Simulation summary

[RPBE on r²SCAN geometries] initially clean Al(110) surface with Br at a coverage of 8.9 × 10¹⁴ cm⁻², recoil ejection of Br from the surface, kick along the outward normal to the Br atom, which has 1 Br-Al bond to the surface and is outermost, 0.90 nm² cell at 0 K (remark: the same calculation in r2SCAN missed its lab check on differences between elements' cohesive energies): energy to remove a neutral Br atom to infinity without relaxation = 3.91 eV
[RPBE on r²SCAN geometries] initially clean Cu(111) surface with O at a coverage of 9.1 × 10¹⁴ cm⁻², recoil ejection of O from the surface, kick along the outward normal to the O atom, which has 4 O-Cu bonds to the surface and lies 1.45 Å below the highest atom, 0.66 nm² cell at 0 K (remark: the same calculation in r2SCAN missed its lab check on differences between elements' cohesive energies): energy to remove a neutral O atom to infinity without relaxation = 5.21 eV
[PBEsol on r²SCAN geometries] Si0.5Ge0.5(100)-(2×1), with one H on each dimer atom, recoil ejection of SiH from the surface, kick along the outward normal to the group SiH as a whole, which has 2 Si-Si and 1 Si-Ge bonds to the surface and whose Si lies 1.54 Å below the highest atom, 1.22 nm² cell at 0 K (remark: not checked against measurements): unrelaxed removal energy of neutral SiH (all atoms fixed) = 6.97 eV
[PBEsol on r²SCAN geometries] F/Ge(100) at a coverage of 4.7 nm⁻² (substrate initially bare with p(2×2) buckled dimers), recoil ejection of GeF from the surface, kick along the outward normal to the group GeF as a whole, which has 3 Ge-Ge bonds to the surface and whose Ge lies 1.64 Å below the highest atom, 1.28 nm² cell at 0 K (remark: the same calculation in r2SCAN missed its lab check on differences between elements' cohesive energies): unrelaxed removal energy of neutral GeF (all atoms fixed) = 4.64 eV
[PBEsol on r²SCAN geometries] HF-treated Si(110) (starting termination of one H per top Si, uptake of 4.8 HF per nm²), recoil ejection of F from the surface, kick along the outward normal to the F atom, which has 1 F-Si bond to the surface and is outermost, 1.25 nm² cell at 0 K (remark: the same calculation in r2SCAN missed its lab check on differences between elements' cohesive energies): energy to remove a neutral F atom to infinity without relaxation = 7.00 eV
[r2SCAN meta-GGA] initially clean Mo(110) surface with Br at a coverage of 7.2 × 10¹⁴ cm⁻², recoil ejection of Br from the surface, kick along the outward normal to the Br atom, which has 3 Br-Mo bonds to the surface and is outermost, 0.84 nm² cell at 0 K (remark: this method missed its lab check on differences between elements' cohesive energies): energy to remove a neutral Br atom to infinity without relaxation = 3.74 eV
[r²SCAN+rVV10 on r²SCAN geometries] β-Si3N4(0001) with 6.0 Si–H bonds and 6.0 NH groups per nm², recoil ejection of N from the surface, kick along the outward normal to the N atom, which has 3 N-Si bonds to the surface and lies 1.01 Å below the highest atom, 1.50 nm² cell at 0 K (remark: not checked against measurements): energy to remove a neutral N atom to infinity without relaxation = 11.22 eV
[PBEsol on r²SCAN geometries] (-111) surface of monoclinic HfO2, originally clean, then Cl-substituted (O replaced by 2 Cl, 0.8 per nm²), recoil ejection of HfCl2 from the surface, kick along the outward normal to the group HfCl2 as a whole with ligands that it shared with its neighbours, which has 5 Hf-O and 3 Cl-Hf bonds to the surface and whose Hf lies 1.77 Å below the highest atom, 1.31 nm² cell at 0 K (remark: not checked against measurements): unrelaxed removal energy of neutral HfCl2 (all atoms fixed) = 19.29 eV
[RPBE on r²SCAN geometries] trigonal α-quartz SiO2 (0001), bare and siloxane-reconstructed, then loaded with HCl at 7.0 per square nanometre, recoil ejection of H from the surface, kick along the outward normal to the H atom and not to its ligands, which has 1 H-Cl bond to the surface or its ligands and lies 0.05 Å below the highest atom, 1.44 nm² cell at 0 K (remark: not checked against measurements): energy to remove a neutral H atom to infinity without relaxation = 4.40 eV
[PBEsol on r²SCAN geometries] TiN(100) slab, bare before N was replaced by 3 Cl at 2.8 per nm², recoil ejection of TiCl2 from the surface, kick along the outward normal to the group TiCl2 as a whole with ligands that it shared with its neighbours, which has 3 Ti-N and 5 Cl-Ti bonds to the surface and whose Ti lies 2.69 Å below the highest atom, 0.71 nm² cell at 0 K (remark: not checked against measurements): unrelaxed removal energy of neutral TiCl2 (all atoms fixed) = 10.18 eV